Computed values

Compound; System; Method; Remark; Initial-state contribution to the O 1s binding energy shift from the average over O atoms in the defect-free film [eV]; O 1s binding energy shift in the initial-state approximation, relative to the same atom without the defect [eV]
amorphous InGaZnO4; "O atom (of a hydroxyl; neighbours In at 2.15 Å (which has 6 O), Zn at 2.25 Å (5 O), In at 2.31 Å (6 O); H at 0.975 Å; 0.97 Å from the defect) at interstitial H (charge -1; as a hydroxyl; nearest metals Ga at 2.7 Å, In at 2.8 Å, In at 2.8 Å, Zn at 2.9 Å and In at 2.9 Å)"; DFT (r2SCAN); "not checked against measurements; a learned potential made the glass; it may ionize in a larger cell; metals trap two of the electrons, and in HSE06 such forms are almost never as stable as charge +1; without the cell's charged background, about 0.2 eV higher per unit of positive charge; with the core hole its sign may differ"; 0.24; 0.74